First-principles data

1. initial TS of Si–Si bond oxidation in Si(SiH₃)(OH)₂–SiH₃ (silicon cluster model) by HO₂⁻ in aqueous solution, no further explicit waters, etchant at 1 mol/L, multistep oxidation; at this point: Si-O forms and H transfer: B3LYP-D4/C-PCM Si–Si(leaving group) distance 2.371 Å, magnitude of the imaginary frequency ν‡ 111 1/cm, silicon–oxygen separation along the forming bond 2.432 Å, ∠(forming bond, bond to LG) 177 degrees